Calculated properties

With ωB97X-D3(BJ), we obtain for gaseous MoClI3 a dipole moment of 0.52 D.
Calculations on the Mo(110) surface reaction step Zn(C$_2$H$_5$)$_2$F(s) + MoO$_2$F(s) → MoO$_2$(C$_2$H$_5$)F(s) + Zn(C$_2$H$_5$)F(s), with (s) denoting an adsorbed surface species with rev-vdW-DF2 (remark: this method puts whole depositions too far uphill; a bond is so stretched that an adsorbate may be little more than its pieces) yield a reaction energy (each species adsorbed separately) of -0.12 eV.
Calculations on orthorhombic Ba-Ru-Sn compound BaRu$_3$Sn$_6$ (space group Cmcm) (structure optimized with r2SCAN, axes chosen so that b > a > c) with r2SCAN + Boltzmann transport with a constant mean free path (remark: this method missed its lab check; so anisotropic that a polycrystal's value can lie far from the mean) yield an ordinary weak-field Hall coefficient at 295 K (negative if electron-like) (field along a) of -4.36 ×10⁻¹⁰ m³/C, an ordinary weak-field Hall coefficient at 295 K (negative if electron-like) (field along b) of 6.43 ×10⁻¹⁰ m³/C, an ordinary weak-field Hall coefficient at 295 K (negative if electron-like) (field along c) of 18.6 ×10⁻¹⁰ m³/C and an ordinary weak-field Hall coefficient at 295 K (negative if electron-like) (averaged over directions) of 6.91 ×10⁻¹⁰ m³/C.
With DFT (r2SCAN), we obtain for (In, Ta) co-doped monoclinic ZrO$_2$ (P21/c) with 3.12% In and 3.12% Ta on the cation sites (fully relaxed Zr$_{30}$InTaO$_{64}$ supercell, one special quasi-random structure) (remark: not checked against measurements) a shortest edge of the pseudocubic cell of 5.149 Å, a middle edge of the pseudocubic cell of 5.220 Å and a longest edge of the pseudocubic cell of 5.329 Å.
With DFT (r2SCAN), we obtain for interstitial H at the Σ7 (321)[-111] symmetric tilt grain boundary in CsCl-type RuAl (3.0 at/nm² of solute) a shortest H-Ru distance of 1.74 Å, a shortest H-Al distance of 1.94 Å, a Bader charge of the H solute of -0.41 e and an expansion normal to the boundary, relative to the clean one of 0.12 Å.
Calculations on a C atom (bonded to 3 H and C) of intact adsorbed Si(nPr)(OMe)3 on clean Cu(111) surface (areal coverage of 0.67 per square nanometer) with r2SCAN on r2SCAN+rVV10 geometries yield a Bader charge of C (ground state) of 0.11 e.
Calculations on Al on V's site in V2N (space group P-31m) with DFT (r2SCAN) (remark: not checked against measurements) yield a solution energy (against bulk Al and bulk V) of 1.27 eV.
Calculations on dissociative electron attachment to gas-phase Si(CF$_3$)Cl yielding Cl⁻ and Si(CF$_3$) with B2GP-PLYP-D3(BJ)//ωB97X-D3(BJ) (remark: not checked against measurements) yield a thermochemical threshold energy at 0 K of 0.91 eV.